gaseous HfCl3(OtBu), name: (tert-butoxo)trichlorohafnium by binary-encounter-Bethe (BEB) theory on G0W0 levels//ωB97X-D3(BJ) (remark: not checked against measurements) -> total electron-impact ionization cross section at 12 eV 0.167 Å², total electron-impact ionization cross section at 15 eV 3.08 Å², total electron-impact ionization cross section at 20 eV 9.45 Å², total electron-impact ionization cross section at 30 eV 18.2 Å², total electron-impact ionization cross section at 50 eV 25.3 Å², total electron-impact ionization cross section at 70 eV 26.8 Å²
Ga dangling bond back-bonded to three N atoms near the interface of SiO<sub>2</sub> on the polar faces of Al<sub>0.25</sub>Ga<sub>0.75</sub>N, 0.6 Å into the Al0.25Ga0.75N from interface 1, the metal face, (0001), of Al0.25Ga0.75N against SiO2, total charge 0, reaction: Ga-H → bare Ga + H on a nearby anion by HISS (remark: one path at one site in one model; not checked against measurements) -> forward barrier 2.07 eV
Ti2AlN [P63/mmc], Be migration by the vacancy mechanism, on Al's site, paired with a vacancy of Al by r2SCAN meta-GGA -> magnetic moment of Be (at the transition state) 0 μB, relaxation volume (at the transition state) -0.9 Å³, shortest Be-Ti distance (at the transition state) 2.76 Å, shortest Be-Al distance (at the transition state) 2.84 Å
gaseous GeCl2(C2H4), name: dichloro(ethylene)germanium by G0W0@ωB97X-D3(BJ)//ωB97X-D3(BJ) -> binding energy of occupied level 7 (counted from the highest, with levels of like energy grouped) 14.0 eV, binding energy of occupied level 8 (counted from the highest, with levels of like energy grouped) 15.7 eV, binding energy of occupied level 9 (counted from the highest, with levels of like energy grouped) 16.9 eV, binding energy of occupied level 10 (counted from the highest, with levels of like energy grouped) 17.0 eV
bare (010) surface of α-MoO<sub>3</sub>, ligand transfer O* + CH3COCl → O-CO(CH3)* + Cl*, which hands Cl to a top Mo atom (originally bonded to 6 O), cell area 1.29 nm² by r2SCAN+rVV10 (remark: the slab may be too thin) -> Cl-Mo distance at the transition state (a bond that the reaction forms) 2.67 Å, C-O distance at the transition state (a bond that the reaction forms) 1.91 Å, C-Cl distance at the transition state (a bond that the reaction breaks) 2.35 Å, lower bound on the transition state's imaginary frequency 259 cm-1
amorphous InGaZnO4, In atom (bonded to 6 O; 3.78 Å from the defect) at an O vacancy holding one H (charge -1; as H on metal; the missing O was bonded to 2 Ga and 1 Zn; nearest metals Ga at 1.5 Å, Ga at 1.5 Å, Zn at 2.0 Å, Zn at 3.8 Å and In at 3.8 Å) by r2SCAN meta-GGA (remark: not checked against measurements; a learned potential made the glass; metals trap two of the electrons, and in HSE06 such forms are almost never as stable as charge +1; without the cell's charged background, about 0.2 eV higher per unit of positive charge; with the core hole its sign may differ) -> initial-state In 1s binding-energy shift (relative to its element's mean in the defect-free film) -0.18 eV, initial-state In 1s binding-energy shift (relative to the same atom without the defect) -0.01 eV
magnesium monoxide, defect pair of a magnesium vacancy and boron incorporated on the magnesium sublattice, charge -1, Cs symmetry, atom: the defect's B, with 3 O and 2 Mg as neighbours by r2SCAN meta-GGA -> on-site force constant (stiffest axis, with all other atoms held) 49.7 eV/Å², on-site force constant (middle axis, with all other atoms held) 32.1 eV/Å², on-site force constant (softest axis, with all other atoms held) 15.6 eV/Å²
bare Ta(110), C atom (in C2H6Ga; bonded to 3 H and Ga) of the adsorbed product of the step GaMe3 → GaMe2* + Me*, coverage 0.81 per nm² by r2SCAN ΔSCF on r2SCAN+rVV10 geometries (remark: its lab check passed, but had no case like this; the product may have lower forms) -> core-level C 1s binding energy (from the Fermi level, calibrated to one measured line) 283.54 eV
the reaction RhF* → Rh* + F* on Rh(111) precovered with 11.9 Zn per nm², 1.01 nm² cell by RPBE//rev-vdW-DF2 (remark: this method puts whole depositions too far uphill; the surface itself rearranges; the layer rearranges into a higher form than its reference, and a lower one may exist) -> reaction energy (each species adsorbed separately) -0.13 eV
non-crystalline In-Ga oxide of metal composition In:Ga = 3:1, Ga atom (neighbours O at 1.85, 1.87, 1.90, 2.00 and 2.03 Å; nearest metal Ga at 2.92 Å; 2.24 Å from the defect) at an O vacancy (charge +2; the missing O was bonded to 3 In and 1 Ga; nearest metals In at 2.2 Å, Ga at 2.2 Å, In at 2.3 Å, In at 2.5 Å and In at 3.3 Å) by r2SCAN meta-GGA (remark: such values missed their lab check; a learned potential made the glass; the structure isn't a minimum in HSE06) -> quadrupole coupling C_Q of ⁷¹Ga -16.6 MHz, field-gradient asymmetry η 0.49
PtSSe/GaS van der Waals bilayer in AbbA BaC stacking, upper PtSSe layer with Se facing GaS, S facing vacuum and Pt in between, site order bottom to top, uppercase = anion, coherently strained layers by rev-vdW-DF2 (remark: not checked against measurements) -> electrostatic potential step (vacuum above minus below) -782.7 mV, interlayer shear mode of rigid layers 14.4 cm-1, interlayer breathing mode of rigid layers 28.5 cm-1
TiC [Fm-3m], Rh migration by the vacancy mechanism, on Ti's site, paired with a vacancy of Ti by optB86b-vdW on r2SCAN geometries (remark: not checked against measurements; an upper bound; a lower path may be missing; activation energies built on it missed their lab check) -> migration barrier (in all three dimensions) 5.20 eV, top of the highest hop in which the guest moves (above the lowest guest-vacancy pair) 4.51 eV
single Zr-for-Si substitution in the terminating Si plane of TaSi<sub>2</sub>(10-12) by BEEF-vdW on rescaled rev-vdW-DF2 geometries (remark: the same calculation in rev-vdW-DF2 missed its lab check on pure metals) -> substitution energy (Zr taken from solid Zr, Si returned to solid Si) 0.87 eV, segregation energy (from the like site 4.2 Å deep, negative if this site is favored) -0.96 eV
amorphous In-Ga-Zn-O (In:Ga:Zn = 1:1:2), O atom (neighbours Ga at 1.86 Å (which has 4 O), Zn at 2.07 Å (4 O), Zn at 2.19 Å (4 O), In at 2.20 Å (5 O); 2.89 Å from the defect) at an O vacancy (charge 0; the missing O was bonded to 1 In, 1 Ga and 2 Zn; nearest metals Zn at 1.8 Å, In at 1.9 Å, Zn at 1.9 Å, Ga at 2.5 Å and Zn at 3.4 Å) by r2SCAN meta-GGA (remark: not checked against measurements; a learned potential made the glass; with the core hole its sign may differ) -> initial-state O 1s binding-energy shift (relative to its element's mean in the defect-free film) 0.96 eV, initial-state O 1s binding-energy shift (relative to the same atom without the defect) 0.23 eV
aqueous-phase Si–O bond breaking in the Si(OH)<sub>3</sub>-OB(OH)<sub>2</sub> borosilicate-glass cluster model by HF and H<sub>3</sub>PO<sub>4</sub>, microsolvated by 3 additional H2O, c(preassociated etchant) = 1 mol/L, associative path by LC-ωPBE-D3(BJ)/SMD//B3LYP-D4 (remark: this method missed its lab check) -> Gibbs energy of the product complex relative to the separated reactants (25 °C) -1.0 kJ/mol
non-crystalline Ga-Zn oxide of metal composition Ga:Zn = 1:1, O atom (of a hydroxyl; neighbours Zn at 2.05 Å (which has 4 O), Zn at 2.05 Å (4 O), Ga at 2.19 Å (5 O); H at 0.977 Å; 0.98 Å from the defect) at interstitial H (charge +1; as a hydroxyl; nearest metals Zn at 2.4 Å, Zn at 2.4 Å, Zn at 2.5 Å, Ga at 2.6 Å and Ga at 2.7 Å), broadened by 1 eV, energy scale aligned to the experimental peak of ZnO by r2SCAN with half a core hole (remark: such values missed their lab check; a learned potential made the glass; includes a lasting rearrangement of the glass) -> onset of the O K-edge absorption (where the cross-section reaches 0.25 Mb) 534.10 eV, centroid of the O K-edge absorption (over 528 to 548 eV) 539.89 eV, peak energy of the O K-edge absorption (the only peak) 539.6 eV